Calculated properties

At the SevenNet-l3i5 (machine-learned potential) level, Cd2Sn2SeS2Te in P4mm shows an enthalpy of mixing ΔH_mix from the P4mm end members Cd2Sn2Se3Te and Cd2Sn2S3Te of 4.719 meV per atom.